Computed values

crystal & system & method & remark & result \\
\hline
A-type lanthanum oxide & Zr–vacancy defect pair (Zr$_{La}$–v$_{La}$), charge -2 & r2SCAN & - & Bader charge of O (one atom 3.7 Å from the defect's centre, the lower in value of 2 sorts there) -1.43 e; Bader charge of O (one atom 3.7 Å from the defect's centre, the higher in value of 2 sorts there) -1.37 e; Bader charge of O (one atom 3.8 Å from the defect's centre) -1.38 e; Bader charge of O (one atom 4.1 Å from the defect's centre) -1.38 e; Bader charge of O (one atom 4.2 Å from the defect's centre) -1.33 e; Bader charge of La (one atom 4.4 Å from the defect's centre) 2.08 e \\
hydroxylated m-HfO$_{2}$($\bar{1}$11) surface with terminal OH, bridging OH and H$_{2}$O coverages of 2.3, 2.3 and 2.3 nm⁻² & surface O atom (bonded to H and Hf, and to Zn of the adsorbate; level with the adsorbate-free surface's top heavy atom) beside the adsorbed product of the step O-H* + ZnEt2 → O-ZnEt* + C2H6, coverage 0.76 per nm² & r2SCAN on r2SCAN+rVV10 geometries & the product may have lower forms & Bader charge of O (ground state) -1.31 e; Bader charge of O (with the core hole, counting its charge) -0.84 e \\
amorphous Al2O3 with 7.2 OH per nm² & surface O atom (bonded to 3 Al; accepting an H bond from O; 2.9 Å below the adsorbate-free surface's top heavy atom) beside intact adsorbed octafluorocyclobutane, coverage 0.90 per nm² & r2SCAN on r2SCAN+rVV10 geometries & one small patch, and a learned potential made the glass; the surface is metastable, as it has a lower form; a bond of the surface opens & Bader charge of O (ground state) -1.63 e; Bader charge of O (with the core hole, counting its charge) -0.94 e \\